Computed values

Task: estimate the TASK result for orthorhombic MnFePt2Ni4 [C222, No. 21].
Answer: density of states within about 0.4 eV of the Fermi energy 0.804 states/eV per atom, spin polarization ratio near the Fermi energy -64.88 % and largest on-site spin moment 3.966 μ_B

Task: estimate the rev-vdW-DF2 result for tetragonal Mg5CdIr4Ag2 [I4/mmm, No. 139].
Answer: density of states within about 0.4 eV of the Fermi energy 0.386 states/eV per atom

Task: estimate the optB86b-vdW result for rhombohedral Ge2Si3C2 [R3m, No. 160] (2 GPa).
Answer: density of states within about 0.4 eV of the Fermi energy 0.152 states/eV per atom

Task: estimate the r2SCAN result for orthorhombic Ca4Ru3IrGa2Si2 [Fmm2, No. 42].
Answer: density of states within about 0.4 eV of the Fermi energy 0.466 states/eV per atom, highest phonon frequency at q = 0 for the cell used in the calculation 382.2 cm⁻¹ and formation energy referenced to the P4mm phases of Ca2Ir2GaSi and Ca2Ru2GaSi -12.37 meV/atom

Q: What does r2SCAN give for monoclinic Sr3Ca3CoCu2Al3 [Cm, No. 8] (2 GPa)?
A: The density of states within about 0.4 eV of the Fermi energy is 0.824 states/eV per atom.

Task: estimate the HSE06 result for tetragonal W2Ti2Ge3Si5 [P4mm, No. 99].
Answer: density of states within about 0.4 eV of the Fermi energy 0.267 states/eV per atom

Task: estimate the rev-vdW-DF2 result for tetragonal Ca2Ir2GaSi [P4mm, No. 99].
Answer: density of states within about 0.4 eV of the Fermi energy 0.411 states/eV per atom

Q: What does AM05+U give for orthorhombic SrCdCu4O6 [Pmm2, No. 25] (biaxially strained by +1.2% in the (001) plane)?
A: The density of states within about 0.4 eV of the Fermi energy is 0.295 states/eV per atom.

Q: What does HSE06 give for Mg2Zn4Sb3As [Cm]?
A: The density of states within about 0.4 eV of the Fermi energy is 0.091 states/eV per atom.

Task: estimate the optB88-vdW result for trigonal Ti3Ta3Al2C4 [P-3m1, No. 164].
Answer: density of states within about 0.4 eV of the Fermi energy 0.315 states/eV per atom

Q: What does HSEsol give for monoclinic Ni9Cu2Ag [C2/m, No. 12]?
A: The density of states within about 0.4 eV of the Fermi energy is 0.228 states/eV per atom, the spin polarization ratio near the Fermi energy is -3.02 %, the largest on-site spin moment is 1.047 μ_B and the formation energy referenced to the R-3m phases of Ni3Cu and Ni3Ag is -2.315 meV/atom.

Task: estimate the r2SCAN+rVV10 result for rhombohedral Ge2MoSiO6 [R3, No. 146] (remark: doubtful: the cells may be in different spin or electronic states, so their differences needn't come from the stated change).
Answer: density of states within about 0.4 eV of the Fermi energy 0.246 states/eV per atom and highest phonon frequency at q = 0 for the cell used in the calculation 677.4 cm⁻¹

Q: What does r2SCAN give for orthorhombic titanium diselenide [Pbcn, No. 60] (biaxially strained by -2.4% in the (001) plane) (remark: doubtful)?
A: The density of states within about 0.4 eV of the Fermi energy is 0.375 states/eV per atom.

Q: What does HSE06 give for CaMo2O4 [Cmcm]?
A: The density of states within about 0.4 eV of the Fermi energy is 0.171 states/eV per atom.

Task: estimate the r2SCAN result for orthorhombic CaCo2Ge2 [Fmmm, No. 69].
Answer: density of states within about 0.4 eV of the Fermi energy 0.467 states/eV per atom and highest phonon frequency at q = 0 for the cell used in the calculation 305.0 cm⁻¹

Task: estimate the MN15-L result for orthorhombic RuIrO4 [Cmmm, No. 65].
Answer: density of states within about 0.4 eV of the Fermi energy 0.431 states/eV per atom

Q: What does BLYP give for orthorhombic Mn7S3Te4 [Imm2, No. 44] (lattice parameters set to Zn7S3Te4 values)?
A: The density of states within about 0.4 eV of the Fermi energy is 0.779 states/eV per atom, the spin polarization ratio near the Fermi energy is -35.90 % and the largest on-site spin moment is 4.277 μ_B.

Q: What does AM05 give for hexagonal manganese diboride [P6_3/mmc, No. 194] (lattice parameters set to WB2 values)?
A: The density of states within about 0.4 eV of the Fermi energy is 0.601 states/eV per atom, the spin polarization ratio near the Fermi energy is 36.86 % and the largest on-site spin moment is 2.141 μ_B.
Experiment gives unstrained MnB2 (P6/mmm) an ordered moment of 2.6 μB (for Mn, 77 K).

Task: estimate the PBEsol result for orthorhombic PdAg [Pmma, No. 51].
Answer: density of states within about 0.4 eV of the Fermi energy 0.644 states/eV per atom, intraband plasma frequency ω_p (isotropic average) 5.919 eV and bulk resistivity × MFP, directional mean 10.37 10⁻¹⁶ Ω m²

Task: estimate the MS-B86bl result for hcp scandium.
Answer: density of states within about 0.4 eV of the Fermi energy 1.735 states/eV per atom, intraband plasma frequency ω_p (isotropic average) 3.677 eV, basal-plane Drude plasma energy ħω_p 3.052 eV, Drude ħω_p (c-axis component) 4.683 eV, bulk resistivity × MFP, directional mean 9.271 10⁻¹⁶ Ω m² and basal-plane ρλ 15.00 10⁻¹⁶ Ω m²

Q: What does TM give for BaHfP2 [C2/m]?
A: The density of states within about 0.4 eV of the Fermi energy is 0.210 states/eV per atom.

Q: What does r2SCAN give for rhombohedral CuCdZn5Se7 [R3m, No. 160]?
A: The density of states within about 0.4 eV of the Fermi energy is 0.227 states/eV per atom.

Task: estimate the r2SCAN result for monoclinic LaYBiSe [Cm, No. 8].
Answer: density of states within about 0.4 eV of the Fermi energy 0.439 states/eV per atom and highest phonon frequency at q = 0 for the cell used in the calculation 165.5 cm⁻¹

Task: estimate the SCAN result for orthorhombic LaNb2Ir2 [Fmmm, No. 69].
Answer: density of states within about 0.4 eV of the Fermi energy 0.619 states/eV per atom

Task: estimate the SG4 result for Zr6Ta3Ir2Rh [Cmmm] (+0.75% biaxial strain in the (100) plane).
Answer: density of states within about 0.4 eV of the Fermi energy 0.894 states/eV per atom, strain-induced change in total energy 1.530 meV/atom and direction-averaged in-plane stress σ_ip (positive for tension) 1.765 GPa

Q: What does BEEF-vdW give for TaMo3 [Immm]?
A: The density of states within about 0.4 eV of the Fermi energy is 0.540 states/eV per atom.

Q: What does r2SCAN give for tetragonal HfNb2O4 [I4_1/amd, No. 141]?
A: The density of states within about 0.4 eV of the Fermi energy is 0.287 states/eV per atom.

Q: What does HSE06+D3(BJ) give for trigonal TiW3S5Te3 [P3m1, No. 156]?
A: The density of states within about 0.4 eV of the Fermi energy is 0.175 states/eV per atom, the polycrystalline shear modulus in the Voigt-Reuss-Hill approximation is 39.32 GPa, the modulus of elasticity (Hill average) is 98.41 GPa, the elastic tensor component C11 is 164.8 GPa, the elastic tensor component C12 is 70.69 GPa and the elastic tensor component C13 is 17.50 GPa.

Task: estimate the LDA result for A15 V3Ge [Pm-3n].
Answer: density of states within about 0.4 eV of the Fermi energy 1.307 states/eV per atom

Q: What does LDA give for monoclinic InTaSe4 [P2/c, No. 13]?
A: The density of states within about 0.4 eV of the Fermi energy is 0.246 states/eV per atom.

Task: estimate the WC result for rhombohedral HfPd2Te6 [R-3, No. 148].
Answer: density of states within about 0.4 eV of the Fermi energy 0.550 states/eV per atom

Q: What does HSE06 give for orthorhombic HfNbTa2Ge2 [Cmcm, No. 63] (5 GPa)?
A: The density of states within about 0.4 eV of the Fermi energy is 0.309 states/eV per atom.